Computed values

formula	space group	case	method	result
MgZn2O3 (magnesium zinc oxide)	#8	-	MACE-MPA-0 (machine-learned potential)	average volume per atom 12.3 A^3/atom
W2TaReS8 (tungsten tantalum rhenium sulfide)	#187	uniaxially strained by +2% along [11-20]	r2SCAN+D3(BJ)	net magnetic moment μ 0.05 Bohr magnetons per atom
GeSiN2O	#4	uniaxially strained by -1% along [010]	HSE06@PBE	calculated min. direct gap 5.329 eV
Ti2Mn2GaC3	P63/mmc	-	DFT-PBE	cell parameter a 2.986 angstrom; c 22.22 angstrom